trigonal B₄N₃As in P3m1 (+1.2% isotropic strain within the (0001) plane) was studied in GFN1-xTB (tight binding), where its volume equals 7.9 Å³/atom. orthorhombic Sr₃Cu₂O₅ in Immm was studied in HSE06 hybrid DFT, where its volume equals 14.0 Å³/atom. Within MACE-MPA-0 (machine-learned potential), cubic NbV₄W in F4̄3m is found to have a volume of 14.8 Å³/atom. Within MACE-MPA-0 (machine-learned potential), tetragonal Ru₂Pt in I4/mmm is found to have a volume of 14.6 Å³/atom. rhombohedral Sr₂Au₃Pb in R3̄m was studied in r2SCAN+rVV10, where its volume equals 24.5 Å³/atom. Within vdW-DF3-opt1, orthorhombic ZrV₅Ga₂N₂ in Amm2 is found to have a volume of 12.4 Å³/atom. orthorhombic BaLaAgS₃ in Cmcm was studied in PBEsol+D3(BJ), where its volume equals 24.1 Å³/atom. Within MS-PBEl, tetragonal TaNb₂Mn₃ in P4/mmm is found to have a volume of 14.1 Å³/atom. Within PET-MAD-S 1.6 (machine-learned potential), orthorhombic Si₂CN₄ in Aea2 (uniaxial strain ∥ [100]: -1.2%) is found to have a volume of 13.1 Å³/atom. Within HSE06 hybrid DFT, Ba4PtP in P2/m is found to have a volume of 48.8 Å³/atom. Within HISS, In4AlP4As in I-4m2 (at 1 GPa) is found to have a volume of 24.3 Å³/atom. Within r2SCAN meta-GGA, rhombohedral ordered Sb₀.₅As₀.₅Bi₃ in R3m is found to have a volume of 34.8 Å³/atom. Within AM05, trigonal Nb₃AlC₂N₂ in P3m1 is found to have a volume of 12.7 Å³/atom. monoclinic Ga₂S₂Se in Cc (-1% isotropic strain within the (001) plane) was studied in r2SCAN meta-GGA, where its volume equals 22.9 Å³/atom. rhombohedral Pb₄ZnS₅ in R3̄m was studied in GGA-PBEsol, where its volume equals 23.5 Å³/atom. IrPtAl2 in Cmme was studied in BEEF-vdW, where its volume equals 14.7 Å³/atom.